compound, space group, case, method, remark, result
TiGeSi, C2/c, "(001) surface, 6.5 Å film", PBEsol, -, density of states within about 0.2 eV of the Fermi level 0.954 states/eV per atom
Li2Ag5, "C2/m, No. 12", "(100)-oriented surface, 9.6 Å film", PBE, -, density of states within about 0.2 eV of the Fermi level 0.304 states/eV per atom
B1 indium nitride, -, "(001)-oriented surface, 11.8 Å film", PBE+D3, doubtful, density of states within about 0.2 eV of the Fermi level 0.093 states/eV per atom
NaTl-type NaIn, -, -, PBE, -, density of states within about 0.2 eV of the Fermi level 0.266 states/eV per atom; mean Fermi velocity 7.378 10⁵ m/s
PtPdSi2, "Pmn21, No. 31", "(010)-oriented surface, 16.7 Å film", PBEsol, -, density of states within about 0.2 eV of the Fermi level 0.363 states/eV per atom
Ni2B (dinickel boride), "I4/mcm, No. 140", "(100)-oriented surface, 5.0 Å film", PBEsol, -, density of states within about 0.2 eV of the Fermi level 0.636 states/eV per atom
AgPd2AuSn2, "P-3m1, No. 164", "(10-10)-oriented surface, 8.0 Å film", LDA, "doubtful: the cells may differ in a second way, such as a distortion that only some of them made, so their differences needn't come from the stated change", density of states within about 0.2 eV of the Fermi level 0.294 states/eV per atom
B20 manganese monosilicide, "P213, No. 198", "(001)-oriented surface, 6.8 Å film", PBEsol, -, density of states within about 0.2 eV of the Fermi level 0.618 states/eV per atom; spin polarisation near the Fermi level -33.65 %; largest spin moment on one atom 2.767 μB
TiPdSi2, "P21/m, No. 11", -, PBEsol, -, density of states within about 0.2 eV of the Fermi level 0.355 states/eV per atom
HfSnSe4, "P2/m, No. 10", "two-dimensional crystal, 1 layer", PBE+D3(BJ), "doubtful: the average over energy may be far from the value at the Fermi level itself, and can even change the other way", density of states within about 0.2 eV of the Fermi level 0.208 states/eV per atom
ε-tricopper antimonide, -, "(100)-oriented surface, 4.3 Å film", r2SCAN, -, density of states within about 0.2 eV of the Fermi level 0.237 states/eV per atom
VWMoSi6, Fmm2, -, PBEsol, -, density of states within about 0.2 eV of the Fermi level 0.330 states/eV per atom
AlW2, "Fmmm, No. 69", "(001)-oriented surface, 19.6 Å film", PBEsol, -, density of states within about 0.2 eV of the Fermi level 0.717 states/eV per atom
TiSi (titanium monosilicide), "Cmmm, No. 65", "(100)-oriented surface, 5.4 Å film", PBEsol, doubtful, density of states within about 0.2 eV of the Fermi level 0.874 states/eV per atom
YCu2Ge2, I4/mmm, "(100) surface, 8.0 Å film", PBEsol, -, density of states within about 0.2 eV of the Fermi level 0.496 states/eV per atom
LaIr2As2, "P4/nmm, No. 129", -, PBE, -, density of states within about 0.2 eV of the Fermi level 0.575 states/eV per atom